LaO₆OsRb₂(110) surface (space group Fm-3m), 12.1 Å thick layer
functional: r²SCAN
surface energy: 0.85 J/m^2

Sb2STe2 (space group P2/m)
functional: PET-OMAD-S+D3(BJ) (machine-learned potential)
bulk modulus: 46 GPa

YSi2 (space group P6/mmm), Ir substituting for Si, 1 in 24
functional: r²SCAN
D(E) averaged from about 0.4 eV below to about 0.4 eV above E_F: 0.436 states/eV per atom

ordered Rb₂Al₀.₅In₂.₅ (space group I4mm)
functional: GGA-PBEsol
ΔE_f: -0.10 eV/atom

Heusler HfNi₂Sn
functional: PBEsol+DMFT
calculated electronic band gap: 0.00 eV
measured: band gap = 0 eV (Heusler, a metal, no gap)

CsLi2Br3 (space group P-4m2)
functional: HSE
calculated largest spacing between adjacent energy levels near the Fermi level: 5.771 eV
calculated ε(lowest unoccupied) − ε(highest occupied): 5.771 eV

F₈Ge₂Sn (space group C2/m), 2D sheet, 1 layer thick
functional: r²SCAN+rVV10
average nearest-neighbor distance: 1.928 Å
thickness d from the bottommost to the topmost atom: 2.757 Å
a-axis length: 7.133 Å
length of lattice vector b: 9.076 Å

InScSe₂ (space group R3m), Br(Se) defect (site 2 of 2), site fraction 1/14
functional: r²SCAN
remark: doubtful
ΔV_atom/V_atom: 4.546 %

Cu₃PtRuTa (space group R3m)
functional: HSE
remark: doubtful: it includes the strain energy of another functional's geometry
ΔE_f: -0.05 eV/atom

gupeiite (Fe₃Si), Sb(Si) defect, site fraction 1/8
functional: GGA-PBEsol
D(E) averaged from about 0.4 eV below to about 0.4 eV above E_F: 0.879 states/eV per atom
spin polarization ratio near the Fermi energy: 14.32 %
total spin moment per cell: 38.8 Bohr magnetons
maximum local spin moment: 2.561 Bohr magnetons

orthorhombic CV₂(110) surface, 10.6 Å thick layer
functional: r²SCAN
D(E) averaged from about 0.2 eV below to about 0.2 eV above E_F: 0.748 states/eV per atom

BrCsF₆(11-20) surface (space group R-3m), 11.5 Å thick layer
functional: HSE
ionization potential: 8.88 eV